one Ca interstitial in phosphorus-doped silica glass with one P per eight Si, charge +1 e, most stable site in each amorphous cell, cell-averaged; DFT-r2SCAN (remark: the glass is a bond-switching model; charge or spin leaves the guest in some cells); Bader charge of Ca: 1.68 e; net spin moment: 1 μB
the aqueous cleavage of the Si-Si bond of Si(SiH3)F2-SiH3 (a cluster model of silicon) by HF2⁻, 1 further explicit water, etchant at 1 mol/L, associative path; DLPNO-CCSD(T)/CBS//B3LYP-D4 plus ωB97M-V/SMD solvation (remark: this method missed its lab check; with so few waters the barrier may be far off); Gibbs energy barrier at 25 °C (largest rise from the reactants or any minimum reached first): 58.4 kJ/mol; log10 of the Eyring rate per bond in s⁻¹ (25 °C, 1 mol/L of etchant): 2.6
Cd-doped wurtzite ZnS with Cd on 25% of cation sites, zero external stress, single Zn36Cd12S48 SQS cell, concerted ferroelectric switching via layered hexagonal geometry; r2SCAN+rVV10; volume per cation site (at the transition state): 41.12 Å³; c/a ratio (at the transition state): 1.435; calculated band gap (at the transition state): 1.81 eV
a single W adatom on Ru(0001) with Au in a quarter of its top layer; r2SCAN+rVV10 (remark: the slab's magnetism may be an artefact; the added element's arrangement is assumed); distance to the nearest Ru atom (at the easiest hop's saddle): 2.15 Å; height above the clean surface's outermost atom (at the easiest hop's saddle): 1.49 Å; Bader charge (at the easiest hop's saddle): 0.60 e; magnitude of its Hirshfeld spin moment (at the easiest hop's saddle): 0.00 μB
deprotonation of [Co(HSO4)(H2O)5]²⁺ in water to give [Co(SO4)(H2O)5]⁺ and H⁺, ligand, in any protonation state: sulfate; ωB97M-V/C-PCM//B3LYP-D4 with no outer waters and a literature proton hydration energy (remark: the same calculation in ωB97M-V/SMD missed its lab check); pKa at 25 °C: -15.5
wet-etch intermediate for breaking the Ti-N bond of Ti(OH)3-NH2 (cluster model for the oxidised surface of Ti nitride) with aqueous HCl, 3 further explicit waters, etchant at 1 mol/L, its parts already together, a path on which the metal first binds the new group; at this point: with the bond whole and a new group other than water on the metal; ωB97M-V/SMD//B3LYP-D4; Ti-N Wiberg bond order (bond to the leaving group): 0.39; intrinsic atomic orbital charge on the central Ti: 1.31 e; intrinsic atomic orbital charge on the leaving N: -0.78 e; Ti-Cl Wiberg bond order (new bond): 0.53
e + TiF4(C2H4) → C2H4 + TiF4+ + 2e (dissociative ionization, gas phase); CCSD(T)//ωB97X-D3(BJ) (remark: not checked against measurements; some of this molecule's thresholds have a large triples correction); thermochemical threshold energy at 0 K: 14.63 eV
Al2SiO5 glass, reaction Si-O + HCl → Si-Cl + H-O of one molecule with one Si-O bond, mean of representative bonds, n = 2; r2SCAN+rVV10 (remark: barely checked against measurements; a learned potential made the glass; probably about 0.2 eV too low, to judge by coupled cluster on molecules; the search is unsure in glasses with a metal; many such bonds gave no path; the molecule may have easier ways to react; at some sites it includes the molecule's move from another atom, where it may react more easily); activation barrier (from the molecule's lowest state beside the bond): 2.14 eV
ZnO, Ag(Zn)–Si(Zn) center, q = +2, S = 1/2, approximately C1 symmetry; r2SCAN on HSE06 geometries; net spin on all the Ag atoms: 0.34 electrons; net spin on all the O atoms: 0.59 electrons; net spin on all the Si atoms: 0.00 electrons; net spin on all the Zn atoms: 0.06 electrons
HfZrO4 [Pc], Al on Zr's site next to Ga on Hf's site, polar orthorhombic phase, Hf and Zr in alternate (001) planes, charge -1, spin 1/2, about C1 symmetry, nucleus: Ga with 5 O at 1.92 to 2.12 Å, part of the defect, 2.31 Å from the atom with the most spin; PBEsol on HSE06 geometries (remark: this charge is never the stable one); quadrupole coupling eQVzz/h of ⁶⁹Ga: 31.7 MHz; net spin on the atom (in its Voronoi cell): -0.003 electrons
wurtzite GaN [P63mc], interstitial Ta, net spin 1 μB at charge +4 and 0 μB at charge +3, in a metastable form at charge +4; HISS (remark: the same atoms are lower as another defect; an unsure charge correction; such values missed their lab check); relaxation energy (charge +4, from the geometry of charge +3): 0.78 eV; Huang Rhys factor (charge +4, from the geometry of charge +3): 24; effective phonon energy (charge +4, along the +4/+3 configuration coordinate): 28 meV; relaxation energy (charge +3, from the geometry of charge +4): 0.84 eV; Huang Rhys factor (charge +3, from the geometry of charge +4): 26; effective phonon energy (charge +3, along the +4/+3 configuration coordinate): 29 meV
hexagonal La2O3, Y(La)–Y(La) center, charge -1, spin 1/2, about C1 symmetry, nucleus: La with 7 O at 2.31 to 2.77 Å, 6.65 Å from the atom with the most spin; DFT-HSE06 (remark: the defect's images may have set the spin's place); net spin on the atom (in its Voronoi cell): 0.005 electrons; net d spin on the atom (in its PAW sphere): 0.003 electrons; net f spin on the atom (in its PAW sphere): 0.002 electrons
hydroxylated m-HfO2(-111) slab with 2.3 singly coordinated and 2.3 bridge-bonded OH groups per nm² of surface, O atom (in C6H15O3Ti; bonded to C and Ti) of the adsorbed product of the step O-Ti(OiPr)3* + H2O → O-Ti(OH)(OiPr)2* + iPrOH (earlier: Ti(OiPr)4 binds at O-H and loses OiPr as iPrOH), at a coverage of 0.76/nm²; PBEsol ΔSCF on r2SCAN+rVV10 geometries (remark: its lab check passed, but had no case like this; the product may have lower forms); core-level O 1s binding energy (from the vacuum level of the adsorbate-free surface, calibrated to one measured line): 536.44 eV; core-level O 1s binding-energy shift (relative to the substrate's own line): 1.09 eV
α-cristobalite SiO2(101) with a single-silanol density of 4.9 nm⁻², band of the O-H stretch of OH bonded to Si (2 modes per cell) at the reacting site before the step O-SiMe3* + AlCl3 → O-AlCl2* + SiMe3Cl (earlier: SiMe3(NMe2) binds at O-H and loses NMe2 as HNMe2), 1.6 nm² supercell; DFT-PBEsol (remark: such values missed their lab check in r2SCAN+rVV10); harmonic wavenumber (intensity-weighted mean): 3620 cm-1
H2 on Ir(211) with 1.8 preadsorbed CH2CHCH2 per nm², 1.09 nm² surface supercell; r2SCAN+rVV10//rev-vdW-DF2 (remark: the same calculation in rev-vdW-DF2 missed its lab check on clean surfaces; it may split as it lands); adsorption energy (negative if bound): -0.10 eV
bilayer of GaSe-type GaInS2 (S-Ga-In-S from the bottom) on PtSe2 in AbC BaaB stacking, atomic planes listed from the bottom, A/B/C for anions, layers strained to share one in-plane unit cell; rev-vdW-DF2 (remark: not checked against measurements); valence band maximum relative to the vacuum above: -6.064 eV; conduction band minimum relative to the vacuum above: -4.836 eV